First-principles data

Crystal & Symmetry & Case & Theory & Remark & Result \\
\hline
Co₄Ni & Immm & +0.8% biaxial strain parallel to (100) & r2SCAN & - & density of states N(E) averaged over approximately EF ± 0.2 eV 0.877 states/eV per atom; spin polarisation of the electronic states near the Fermi level -69.81 %; largest atomic spin magnetic moment 1.931 μ_B \\
Zr2SiGe3 & C2 & - & PBEsol & - & density of states N(E) averaged over approximately EF ± 0.2 eV 0.325 states/eV per atom \\
Sc3RuIr2Al3 & P-62m & on the lattice of Sc3RuIr2Ga3 & vdW-DF-cx & doubtful & density of states N(E) averaged over approximately EF ± 0.2 eV 0.773 states/eV per atom \\
CaPtInSn & Cmc2₁ & P = 2 GPa & PBEsol & - & density of states N(E) averaged over approximately EF ± 0.2 eV 0.338 states/eV per atom; shear modulus (VRH average) 40.17 GPa; E_VRH 104.7 GPa; Poisson's ratio (Voigt–Reuss–Hill average) 0.302; longitudinal acoustic velocity (polycrystalline average) 3.968 km/s; polycrystalline transverse sound velocity 2.112 km/s \\
Pd₃Ga & Pm3̄m & - & r2SCAN-L & - & density of states N(E) averaged over approximately EF ± 0.2 eV 0.883 states/eV per atom; mean Fermi velocity ⟨vF⟩ 3.252 10⁵ m/s \\
Au₃B₂ & Imma & - & PBEsol & - & density of states N(E) averaged over approximately EF ± 0.2 eV 0.336 states/eV per atom \\
ordered Cd₀.₄Hg₀.₆S₀.₆Se₀.₄ & R3̄m & - & vdW-DF & - & density of states N(E) averaged over approximately EF ± 0.2 eV 0.344 states/eV per atom \\
ScTa2Ga4 & I4/mmm & +1.5% biaxial strain in the (001) plane & mBEEF & - & density of states N(E) averaged over approximately EF ± 0.2 eV 0.385 states/eV per atom \\
Ag₂CuSbTe₄ & I4̄ & - & PBEsol & - & density of states N(E) averaged over approximately EF ± 0.2 eV 0.281 states/eV per atom \\
Zr₃VO & Cmcm & ISPIN = 1 & N12 & - & density of states N(E) averaged over approximately EF ± 0.2 eV 1.344 states/eV per atom \\
Sc₅Au₃ & P4/mmm & - & HSE06 & - & density of states N(E) averaged over approximately EF ± 0.2 eV 0.840 states/eV per atom \\
Ag₅Sn₃ & C2/m & - & HSE06 & - & density of states N(E) averaged over approximately EF ± 0.2 eV 0.290 states/eV per atom \\